formula & symmetry & system & method & calculated widest band gap in the vicinity of the Fermi level [eV] & calculated E$_{gap}$ (HOMO-LUMO) [eV] & expt. \\
\hline
trigonal ordered Hf$_{0.5}$Zr$_{0.5}$S$_{2}$ & P-3m1 & Ti$_{\mathrm{Zr}}$, 1 in every 9 substituted & LDA & 0.473 & 0.473 & - \\
tetragonal ordered Sn$_{0.0625}$Si$_{0.4375}$Ge$_{0.5}$ & I-4m2 & Ge$_{\mathrm{Si}}^{0}$ (site 1 of 2), 32 atoms per supercell & r2SCAN & 0.585 & 0.585 & - \\
HAlSe2 & Pnma & - & B3LYP & 3.529 & 3.529 & - \\
tetragonal CdAlInTe$_{4}$ & I-4 & - & RPBE & 1.309 & 1.309 & - \\
tetragonal lanthanum copper oxysulfide & P4/nmm & - & HSEsol & 2.803 & 2.803 & band gap 3.1 eV (ZrCuSiAs type, direct) \\
monoclinic ordered Ge$_{1.5}$Si$_{1.5}$N$_{4}$ & C2 & Bi$_{\mathrm{Si}}$ (site 1 of 2), 1 in every 6 substituted & PBE0 & 1.320 & 0.000 & - \\
hexagonal ordered W$_{0.5}$Mo$_{0.5}$O$_{2}$ & P-6m2 & - & SCAN & 0.486 & 0.486 & - \\
tetragonal cadmium thioaluminate & I4$_{1}$/amd & In$_{\mathrm{Al}}$, 1 in every 8 substituted & PBE0@PBE & 3.798 & 3.798 & undoped CdAl2S4 (tetragonal, I-4): band gap 4.2 eV (approximate) \\
trigonal SnGeSi & P3m1 & V$_{\mathrm{Ge}}^{0}$ (next to 1 Ge and 3 Sn), 36 atoms per supercell & r2SCAN & 0.256 & 0.000 & - \\
monoclinic hafnium oxide & P2$_{1}$/c & Zr$_{\mathrm{Hf}}$, 25% Zr doping & mBJ & 5.180 & 5.180 & undoped HfO2 (monoclinic, P21/c): band gap 6.0 eV (approximate) \\
tetragonal zirconia & - & - & AM05 & 3.975 & 3.975 & band gap 5.8 eV (tetragonal) \\
WSSe & - & S$_{\mathrm{Se}}^{0}$ in a sheet, 36 atoms per supercell & LDA & 1.679 & 1.679 & - \\
Al₂GaInO₆ & Cm & V(O)⁰ center (site 3 of 6), calculated in a cell of 30 atoms & PBEsol & 2.278 & 2.278 & - \\
trigonal ordered InSe$_{0.75}$S$_{0.25}$ & P3m1 & Ga$_{\mathrm{In}}$ (site 2 of 4), 1 in every 16 substituted & HSE06@PBE & 1.006 & 1.006 & - \\
cubic gallium phosphide & - & - & PBEsol+D3 & 1.509 & 1.509 & band gap 2.3 eV (p-type) \\
aktashite (Cu$_{6}$Hg$_{3}$As$_{4}$S$_{12}$) & - & V$_{\mathrm{As}}^{0}$ (site 2 of 2), 25 atoms per supercell & PBEsol & 0.508 & 0.000 & - \\